Computed values

Within HISS, LiInSSe [I2_12_12_1] (ε = +3% along [100], all other strain components zero) is found to have a calculated lowest direct band-gap energy E_dir of 3.244 eV. IrWO4 [I41md] was studied in MACE-MPA-0 (machine-learned potential), where its incompressibility equals 233 GPa. TeO2 [Aea2] was studied in r²SCAN+D3(BJ), where its DOS near EF (about ±0.2 eV) equals 0.026 states/eV per atom. Ti2ZnSn [I4/mmm] was studied in r2SCAN, where its room-temperature resistivity equals 20.3 μΩ-cm. Within HSE06, TaNbMo6 [Amm2] is found to have a calculated band gap Eg of 0.00 eV. Ru2Ni [I4/mmm] was studied in HSE03+SOC, where its calculated band gap Eg equals 0.00 eV. Sr2CN2F2 [P-3m1] was studied in r2SCAN, where its mean atomic volume equals 16.9 Å³/atom. ordered Hf0.25Zr0.75O2 [P1] was studied in PBEsol, where its E_f equals -3.52 eV/atom.